DFT results

α-SnSe (space group Pnma), two-dimensional crystal, number of layers: 2 by rev-vdW-DF2 (remark: doubtful) -> cleavage energy 0.5 J/m2
α-Si3N4 (space group P31c), Ge-on-N substitution (site 2 of 4), 1/16 substitution by DFT (PBE) (remark: doubtful) -> substitution energy 6.5 eV